Relaxed structures from a DFT study of one In atom on free-standing monolayer 1H-MoS2 with two S vacancies, one in each face and as close as they can be, at 4% biaxial tension

They can include metastable forms and reference structures, such as a clean host or a free molecule. Learned potentials proposed many of the starting structures, and made any amorphous part.

A slab (InMo27S52, net moment 1 μB), relaxed in r2SCAN+rVV10:
80
Lattice="14.8468 8.5718 0 -14.8468 8.5718 0 0 0 17" pbc="T T F"
S -1.625 2.841 6.295
S 1.593 2.78 6.314
S -4.944 2.882 6.318
S 4.928 2.869 6.325
S -9.916 5.748 6.321
S -6.607 5.746 6.322
S -3.303 5.734 6.317
S -0.001 5.72 6.32
S 3.29 5.705 6.325
S 6.603 5.735 6.326
S 9.923 5.753 6.324
S -11.669 8.6 6.318
S -8.284 8.605 6.326
S -4.957 8.605 6.324
S -1.652 8.594 6.321
S 1.652 8.585 6.321
S 4.956 8.585 6.324
S 8.278 8.601 6.324
S 11.648 8.612 6.324
S -6.6 11.458 6.326
S -3.283 11.473 6.323
S 0.003 11.454 6.317
S 3.295 11.452 6.317
S 6.597 11.452 6.322
S 1.627 14.348 6.297
S -1.591 14.382 6.321
Mo 1.479 0.891 7.823
Mo -1.515 0.995 7.798
Mo -6.599 3.836 7.838
Mo -3.295 3.825 7.831
Mo -0.007 3.792 7.831
Mo 3.276 3.79 7.842
Mo 6.589 3.829 7.843
Mo -11.59 6.707 7.832
Mo -8.267 6.697 7.838
Mo -4.952 6.694 7.838
Mo -1.652 6.681 7.835
Mo 1.646 6.672 7.837
Mo 4.945 6.675 7.84
Mo 8.267 6.694 7.839
Mo 11.594 6.717 7.834
Mo 0.002 9.545 7.837
Mo 3.302 9.543 7.837
Mo 6.611 9.544 7.839
Mo -9.95 9.551 7.842
Mo -6.615 9.552 7.841
Mo -3.298 9.559 7.838
Mo 9.938 9.562 7.836
Mo -4.938 12.419 7.839
Mo -1.621 12.429 7.835
Mo 1.644 12.411 7.831
Mo 4.939 12.408 7.836
Mo 0.072 15.358 7.796
S -1.621 2.821 9.348
S 1.584 2.772 9.349
S -4.941 2.884 9.35
S -9.922 5.749 9.348
S -0.003 5.714 9.348
S -11.683 8.597 9.346
S 11.678 8.626 9.326
S 0.006 11.457 9.349
S -1.562 14.401 9.327
S 1.608 14.363 9.345
S 4.928 2.87 9.358
S -6.607 5.745 9.353
S -3.3 5.73 9.352
S 3.287 5.707 9.354
S 6.604 5.737 9.356
S 9.929 5.756 9.351
S -8.284 8.601 9.354
S -4.955 8.604 9.354
S -1.651 8.592 9.352
S 1.651 8.585 9.353
S 4.955 8.587 9.354
S 8.28 8.602 9.352
S -6.598 11.458 9.356
S -3.28 11.475 9.352
S 3.291 11.456 9.352
S 6.596 11.454 9.353
In 14.789 8.569 10.705

A slab (InMo27S52, net moment 1 μB), relaxed in r2SCAN+rVV10:
80
Lattice="14.8468 8.5718 0 -14.8468 8.5718 0 0 0 17" pbc="T T F"
S 3.286 6.007 6.91
S -8.106 8.423 6.915
S 11.486 8.507 6.947
S -1.771 14.179 6.933
S 4.78 2.774 7.04
S -1.639 2.899 6.97
S 1.682 3.183 6.951
S -6.559 5.636 6.972
S -3.309 5.715 6.975
S 6.556 5.683 6.985
S -0.029 5.827 6.987
S -11.434 8.487 6.97
S -4.951 8.532 6.977
S 8.218 8.535 6.976
S -1.688 8.594 6.973
S 4.968 8.632 6.974
S 1.61 8.68 6.97
S -6.685 11.397 6.984
S -3.402 11.375 6.968
S -0.064 11.43 6.994
S 3.324 11.408 6.972
S 6.625 11.41 6.971
S 9.913 11.382 6.989
S -5.004 14.246 6.996
S 1.67 14.165 6.95
S 4.967 14.225 6.99
Mo 2.914 1.781 8.5
Mo -3.299 3.821 8.5
Mo 6.522 3.779 8.5
Mo -0.041 3.946 8.5
Mo 3.246 4.276 8.5
Mo -8.181 6.58 8.5
Mo -4.947 6.629 8.5
Mo 8.196 6.638 8.5
Mo -1.688 6.714 8.5
Mo 1.631 6.827 8.5
Mo 4.951 6.757 8.5
In -14.09 8.757 8.502
Mo -9.645 9.256 8.5
Mo -6.595 9.467 8.5
Mo -3.341 9.502 8.5
Mo 6.611 9.533 8.5
Mo 9.862 9.46 8.5
Mo -0.051 9.556 8.5
Mo 3.299 9.555 8.5
Mo 12.936 9.593 8.5
Mo -5.029 12.328 8.5
Mo -1.784 12.32 8.5
Mo 1.667 12.318 8.5
Mo 4.979 12.336 8.5
Mo 8.273 12.331 8.5
Mo -0.092 14.805 8.5
Mo 3.278 15.111 8.5
Mo -3.334 15.196 8.5
S 4.78 2.774 9.961
S -1.639 2.9 10.029
S 1.682 3.183 10.049
S -6.559 5.636 10.027
S -3.309 5.714 10.025
S 6.556 5.683 10.015
S -0.03 5.827 10.013
S -11.433 8.487 10.03
S -4.951 8.532 10.022
S 8.218 8.535 10.024
S -1.688 8.594 10.027
S 4.968 8.632 10.025
S 1.61 8.68 10.03
S -6.685 11.397 10.016
S -3.402 11.375 10.032
S -0.064 11.43 10.006
S 3.324 11.408 10.028
S 6.625 11.41 10.029
S 9.914 11.382 10.011
S -5.004 14.246 10.004
S 1.671 14.165 10.05
S 4.967 14.225 10.009
S 3.286 6.007 10.09
S -8.106 8.423 10.084
S 11.486 8.507 10.052
S -1.771 14.179 10.067
